- the aqueous cleavage of the Si-O bond of Si(OSiH3)2(CH3)-OSiH3 (a cluster model of a low-k organosilicate) by HF2⁻ with NH4⁺, 3 further explicit waters, etchant at 1 mol/L, its parts already together, associative path: ωB97M-V/C-PCM//B3LYP-D4 (remark: this method missed its lab check) Gibbs energy of the intermediate relative to the separated reactants (adduct, 25 °C) 63.4 kJ/mol
- InGaZnO4 (indium gallium zinc oxide), knocked-on oxygen atom, layered, Ga/Zn-ordered structure, axes b < a < c, bonded to 2 Ga and 2 Zn, 182-atom cell at 0 K, kicked along [0.39 -1 -0.17], 62° from pointing at a bonded neighbour, on a line that passes 0.5 Å from the O atom 4.2 Å ahead: r²SCAN molecular dynamics (remark: this method missed its lab check in oxides; may be off, as a trajectory didn't conserve energy well; may depend on the k-points and the cell's size) threshold displacement energy (for any lasting damage) 13.7 eV, threshold displacement energy (for a Frenkel pair, not necessarily of the struck atom) 13.7 eV
- vapor-phase conversion of RuHCl(CO)3 and AlH3 into RuH2(CO)3 and AlH2Cl by exchange of ligands: collision theory for hard spheres 5 Å across (remark: not checked against measurements; no saddle was found, and the real rate may be far lower; the pair may be trapped as a complex) log10 of an upper bound on the rate constant in cm³ molecule⁻¹ s⁻¹ (100 °C, high-pressure limit) -9.4, log10 of an upper bound on the rate constant in cm³ molecule⁻¹ s⁻¹ (200 °C, high-pressure limit) -9.3, log10 of an upper bound on the rate constant in cm³ molecule⁻¹ s⁻¹ (300 °C, high-pressure limit) -9.3, log10 of an upper bound on the rate constant in cm³ molecule⁻¹ s⁻¹ (400 °C, high-pressure limit) -9.2
- diamond-cubic germanium, Sn substitutional next to a H interstitial, at the measured lattice, charge -1, C3v symmetry, local vibrational mode: the 2nd highest of 2, a bend or wag of H across its bond to Ge, 2-fold degenerate: r2SCAN meta-GGA (remark: the cell may be too small) isotope shift of the harmonic wavenumber (D in place of the defect's H) -211.0 cm-1, harmonic H/D wavenumber ratio (D in place of the defect's H) 1.408
- ZrSiO4 (amorphous), reaction Si-O + NH3 → Si-NH2 + H-O of one molecule with one Si-O bond, at one 1.64 Å bond picked as typical, with the attacked Si bonded to 4 O, and the leaving O to 1 Si and 2 Zr at angles of 113° and 132° to the bond: r²SCAN+rVV10 (remark: a learned potential made the glass; other bonds change too) zero-point correction to the energy of the molecule beside the bond before it reacts (relative to the free gas and the empty glass) 0.12 eV, zero-point correction to the reaction energy (from the free gas and the empty glass) 0.12 eV
- Hf-segregated Mo(110)/Ru(0001) coincidence interface, one solute atom per 1.05 nm², matched at 15:16 surface cells, rotated by 24.7°, Ru strained by 3% and 0.9%: r2SCAN meta-GGA (remark: not checked against measurements; an idealized interface, with no sites tried inside the Ru) free-surface segregation energy from a substitutional site in bulk Mo (negative if bound) (solute on the Mo fracture surface) -0.69 eV
- a-Ga2O3, O atom (bonded to 3 Ga; 3.82 Å from the defect) at an O vacancy (charge 0; the missing O was bonded to 3 Ga; nearest metals Ga at 1.6 Å, Ga at 1.6 Å, Ga at 2.7 Å, Ga at 3.1 Å and Ga at 3.6 Å): r2SCAN meta-GGA (remark: such values missed their lab check; a learned potential made the glass) quadrupole coupling C_Q of ¹⁷O 6.39 MHz, field-gradient asymmetry η 0.69
- hydroxylated hexagonal La2O3(0001) surface at a coverage of 10.0 OH nm⁻², C atom (in C2H3O2; bonded to 2 O and C) of the adsorbed product of the step OH* + AcOH → OAc* + H2O, coverage 0.83 per nm²: r²SCAN+rVV10 (remark: one of several forms of this termination; the surface is metastable, as it has a lower form; the product may have lower forms) shortest bond length C-O 1.25 Å, longest bond length C-O 1.28 Å, bond length C-C 1.51 Å, height above the adsorbate-free surface's top heavy atom 1.1 Å
- additional He atom in a-Ti37Al27C36, in one cell, at the highest saddle of the easiest endless path, with nearby atoms Al 2.14, Al 2.15, Al 2.20, C 2.24, C 2.35, Ti 2.51, Ti 2.53, Ti 2.95, Ti 3.17, Ti 3.20 Å away: r2SCAN meta-GGA (remark: a learned potential made the glass) Bader charge of He -0.16 e, rough partial volume of He 9.9 Å³, largest displacement of a host atom (one of Ti) 0.60 Å
- h-BN (space group P63/mmc), C on B's site next to Mg on B's site, at the measured lattice, charge +1, C1 symmetry, local vibrational mode: the only one, mainly a stretch of N-C: DFT (PBEsol) (remark: may lie within the host's longitudinal optical band) harmonic wavenumber 1571 cm-1
- reconstructed a-Al2O3 surface with F, one impact of a neutral 50 eV Ar atom, incident along the normal, aimed at a point 0.1 Å from the highest atom, which is F, on a line that passes 0.07 Å from F 1.3 Å above the top and 0.98 Å from Al at the top, slab at 0 K, depths below the host's highest atom, negative above it: r²SCAN molecular dynamics (remark: one trajectory, not a mean; a learned potential made the glass) gain in potential energy (at 374.7 fs) 13.73 eV
- bixbyite diindium trioxide (space group No. 206), C replacing O next to a H interstitial, net spin 1 μB at charge +2 and 0 μB at charge +1: DD-r²SCAN (remark: it has rearranged away from the named sites; one charge is never the lowest (negative U); a lower electronic state was found; such barriers missed their lab check, and real ones can be far lower) classical capture barrier from the configuration-coordinate curves (electron capture at charge +2) 0.02 eV, Marcus capture barrier (electron capture at charge +2) 0.01 eV